Calculations on Lu4CO3 in Pm-3m with WC yield a density of states within about 0.4 eV of the Fermi level of 0.264 states/eV per atom.
With AM05, we obtain for Cu6GaSn in P-6m2 a density of states within about 0.4 eV of the Fermi level of 0.287 states/eV per atom.
With optPBE-vdW, we obtain for a neutral Ba vacancy in BaZnAlSi2 in I-4m2 (25-atom cell) a density of states within about 0.4 eV of the Fermi level of 0.303 states/eV per atom.
Calculations on the neutral Zn vacancy (site 4 of 5) in La2Zn7Ga in P-4m2 (periodic cell with 30 atoms) with rev-vdW-DF2 yield a density of states within about 0.4 eV of the Fermi level of 0.623 states/eV per atom.
With MS-B86bl, we obtain for Ti6ZnAl in Pm-3 a density of states within about 0.4 eV of the Fermi level of 1.173 states/eV per atom.
With vdW-DF3-opt2, we obtain for Zn4Ge4TeSe3 in P3m1 a density of states within about 0.4 eV of the Fermi level of 0.358 states/eV per atom.
With r2SCAN+rVV10, we obtain for Mn on the Cu site in Ti3Ru2Cu in P4/mmm (1 of 4 replaced) a density of states within about 0.4 eV of the Fermi level of 0.562 states/eV per atom.
With r²SCAN, we obtain for quadruple perovskite NaCu3V4O12 a density of states within about 0.4 eV of the Fermi level of 0.360 states/eV per atom.
Calculations on Zn on the In site (next to 2 Ir) in SrIrIn4 in Pmma (1 of 16 replaced) with rMS-RPBEl yield a density of states within about 0.4 eV of the Fermi level of 0.355 states/eV per atom.
With GGA-PBEsol, we obtain for C on the O site in NiO (nickel monoxide) in Fm-3m (1 of 16 replaced) (remark: not the ground state; doubtful: the moment doesn't fit the electron count, so bands are partly filled on this k-mesh) a density of states within about 0.4 eV of the Fermi level of 0.626 states/eV per atom, a spin polarisation near the Fermi level of -4.51 %, a net spin moment of the cell of 6.944 μB and a largest spin moment on one atom of 1.278 μB.
Calculations on V5BGe3 in P6_3/mcm with r2SCAN+SOC yield a density of states within about 0.4 eV of the Fermi level of 0.689 states/eV per atom.
With HSE, we obtain for V2W6CN7 in P3m1 a density of states within about 0.4 eV of the Fermi level of 0.353 states/eV per atom.
With MS-B86bl, we obtain for the neutral Ag vacancy (next to 6 Al and 3 Zr) in ZrAgAl in P31m (periodic cell with 27 atoms) a density of states within about 0.4 eV of the Fermi level of 0.576 states/eV per atom.
Calculations on Li substituting for Ag in Au3Ag in Cmmm (1 in 8) with r²SCAN yield a density of states within about 0.4 eV of the Fermi level of 0.258 states/eV per atom.
With GGA-PBEsol, we obtain for neutral Pt on the Bi site (next to 1 Bi and 3 Pd) in PtPd3Bi8 in R-3 (periodic cell with 24 atoms) a density of states within about 0.4 eV of the Fermi level of 0.500 states/eV per atom.
With r²SCAN, we obtain for Cd substituting for In in Bi2Te3-type In2Te3 in R-3m (1 in 14) a density of states within about 0.4 eV of the Fermi level of 0.325 states/eV per atom.